Simulation summary

* wurtzite beryllia, phosphorus substituting for oxygen, 1 out of 36: r²SCAN+D3(BJ) total magnetic moment per cell 1 μB, largest single-site spin moment (m$_{max}$) 0.340 μB
* MgCd$_{2}$SeTe$_{2}$ in P3m1, neutral hydrogen interstitial, 36 atoms/cell: DFT-r2SCAN (remark: doubtful: the moment doesn't fit the electron count, so bands are partly filled on this k-mesh) total magnetic moment per cell 0.778 μB, largest single-site spin moment (m$_{max}$) 0.072 μB
* K$_{2}$H$_{2}$MnOF$_{5}$ in P2$_{1}$/m, neutral fluorine vacancy (next to 1 H and 1 Mn), 44 atoms/cell: DFT-PBEsol (remark: not the ground state) total magnetic moment per cell 17 μB, largest single-site spin moment (m$_{max}$) 3.808 μB
* In$_{6}$Se$_{5}$S in P3m1, phosphorus substituting for sulfur, 1 out of 4: r²SCAN+rVV10 total magnetic moment per cell 1 μB, largest single-site spin moment (m$_{max}$) 0.288 μB
* copper(I) tetracyanoborate in P-43m, aluminum substituting for nitrogen, 1 out of 16: DFT-PBEsol total magnetic moment per cell 2 μB, largest single-site spin moment (m$_{max}$) 0.738 μB
* In$_{2}$GaN$_{3}$ in P-4m2, neutral indium vacancy (site 2 of 3), 48 atoms/cell: N12 total magnetic moment per cell 3 μB, largest single-site spin moment (m$_{max}$) 0.623 μB
* RuSeTe in P213, neutral Ru-on-Te antisite, 24-atom cell: AM05 total magnetic moment per cell 2 μB, largest single-site spin moment (m$_{max}$) 1.008 μB
* RbKCa2Sb2 in P4mm, neutral Rb vacancy, 24-atom cell: DFT-PBEsol (remark: doubtful) total magnetic moment per cell 0.136 μB, largest single-site spin moment (m$_{max}$) 0.010 μB
* Ba$_{2}$HfSe$_{4}$ in P2$_{1}$/m, tantalum substituting for hafnium, 1 out of 4: DFT-r2SCAN total magnetic moment per cell 1 μB, largest single-site spin moment (m$_{max}$) 0.503 μB
* scheelite-type scandium vanadate in I4$_{1}$/a, manganese substituting for vanadium, 1 out of 4: DFT (LDA) total magnetic moment per cell 2 μB, largest single-site spin moment (m$_{max}$) 1.704 μB
* Rb$_{3}$Mn$_{2}$Br$_{7}$ in I4/mmm, neutral manganese vacancy, 24 atoms/cell: DFT-r2SCAN (remark: not the ground state) total magnetic moment per cell 13 μB, largest single-site spin moment (m$_{max}$) 4.315 μB
* Cs2NaBiCl6 in Fm-3m, neutral Cs vacancy, 30-atom cell: DFT-PBEsol total magnetic moment per cell 0.995 μB, largest single-site spin moment (m$_{max}$) 0.056 μB